Calculated properties

## hydrogen interstitial (H_i) in a-In-Ga-Zn-O with In:Ga:Zn = 2:3:1, structure 3, 174 atoms per cell, E_F = E_C, μ = ½E(H2)
HISS results
remark: a learned potential made the glass; not checked against measurements
E_form (q = +1, most stable site): -0.52 eV
formation energy at the most stable site in charge state -1 (hydride only at charge -1): 0.12 eV
defect formation energy at the lowest-energy site (q = -1, OH beside two trapped electrons): -0.37 eV

## InGaZnO4 (amorphous, low density, 4.75 g/cm³), Zn atom (bonded to 4 O; 3.98 Å from the defect) at an O vacancy holding one H (charge +1; as H on metal; the missing O was bonded to 2 In and 1 Ga; nearest metals Ga at 1.8 Å, In at 2.3 Å, In at 2.7 Å, Zn at 3.2 Å and In at 3.5 Å)
r²SCAN results
remark: such values missed their lab check; a learned potential made the glass
⁶⁷Zn quadrupole coupling constant (C_Q): 30.4 MHz
asymmetry η_Q of the quadrupole coupling tensor: 0.44

## AlMe3 adsorbed on bare Ge(111), with adatoms and rest atoms (2×2), coverage 0.60 per nm², intact
r2SCAN+rVV10 results
remark: this method missed its lab check; at best metastable, as a reacted form is lower in r2SCAN+rVV10
adsorption energy referenced to ½ (AlMe3)2: -0.40 eV

## alpha′-Ag3In (No. 221), grain-boundary-free, perfectly rough surfaces (p = 0), orientationally averaged
r2SCAN + a Boltzmann size-effect model results
remark: not checked against measurements; its bulk resistivity comes from a calculation that missed its lab check
line resistivity at 295 K (5 nm CD, aspect ratio 1): 24.0 micro-ohm cm
line resistivity at 295 K (10 nm CD, aspect ratio 1): 14.8 micro-ohm cm
line resistivity at 295 K (20 nm CD, aspect ratio 1): 10.1 micro-ohm cm
line resistivity at 295 K (50 nm CD, aspect ratio 1): 7.32 micro-ohm cm

## Cu2O(100) with 5.6 bridging OH per nm² (a model of copper's native oxide), reaction Hf(NMe2)4 → Hf(NMe2)3* + NMe2* (Hf(NMe2)4 = tetrakis(dimethylamido)hafnium) at a full inhibitor layer of acetic acid (bound by AcOH + OH* → C2H3O2* + H2O; 5.6 per nm²), 1.43 nm² cell
r2SCAN+rVV10 results
remark: not checked against measurements; a surface atom is drawn up, over an unknown barrier; from a constrained structure, not a true saddle; its electronic state is in doubt
TS energy relative to separated reactants: 1.19 eV
transition-state energy relative to the adsorbed state: 1.78 eV

## hydroxylated (-111) surface of monoclinic ZrO2, with 4.5 bridging OH groups per nm², bis(ethylcyclopentadienyl)ruthenium adsorbed on a full inhibitor layer of ethanol (bound by EtOH + OH* → C2H5O* + H2O; 4.5 per nm²), less one molecule per cell,, 1.33 nm² supercell, gas pressure 10 Pa
transition-state theory on optB88-vdW//r2SCAN+rVV10 results
remark: not checked against measurements; with estimated vibrations
common logarithm of the fraction of sites occupied by the intact molecule at equilibrium at 250 °C, disregarding reactions: -5.1

## amorphous HfO2 with 6.7 OH per nm², reaction OH* + triazole → C2H2N3* + H2O (triazole = 1,2,4-triazole), 1.19 nm² cell, gas at 10 Pa
transition-state theory on optB88-vdW//r2SCAN+rVV10 results
remark: not checked against measurements; one patch of a glass that a learned potential made
Arrhenius activation energy for product desorption into the gas phase at 250 °C: 0.59 eV
log10 k in s⁻¹ for the product desorption step at 250 °C: 11.5

## amorphous In-Ga-O with In:Ga = 3:1, In atom (bonded to 4 O and 1 H; to 5 O without the defect; 1.86 Å from the defect) at interstitial H (charge -1; as H on metal; nearest metals In at 1.8 Å, In at 1.9 Å, Ga at 3.1 Å, In at 3.2 Å and In at 3.4 Å)
r²SCAN results
remark: not checked against measurements; a learned potential made the glass; usually not the lowest form at this charge; includes a lasting rearrangement of the glass; without the cell's charged background, about 0.2 eV higher per unit of positive charge; with the core hole its sign may differ
In 1s BE shift (initial state only) vs. mean In BE of the defect-free film: 0.51 eV
ΔE_B(In 1s, initial state) with respect to the same site in the defect-free cell: 0.49 eV